Calculations on monoclinic magnesium fluoride (MgF2) (space group P2/m, no. 10) (temperature: 800) with PET-MAD, by classical dynamics yield a mean CLTE, 300 K to 800 K (MD, universal potential) of 5.9 ppm/K.